| Formula | System | Functional | Remark | log10(kf/s⁻¹) at 200 °C | log10(kf/s⁻¹) at 300 °C | log10(kf/s⁻¹) at 400 °C |
|---|---|---|---|---|---|---|
| reaction Ru(dmbd)(CO)3* → Ru(CO)3* + dmbd* on Al-terminated RuAl(100) precovered with 14.9 Al per nm² | 1.61 nm² cell, dmbd: 2,3-dimethylbutadiene | harmonic transition-state theory on optB88-vdW//rev-vdW-DF2 | the same calculation in rev-vdW-DF2 missed its lab check on clean surfaces' barriers; the surface itself rearranges; an adsorbed state may be short-lived; the barrier may be far too high, as the path may not begin at the reactant's lowest pose; the layer is metastable; only an estimate, as no saddle converged; may be too fast, as any rise to the separated fragments isn't counted; further bonds break past the saddle | -1.5 | 1.3 | 3.2 |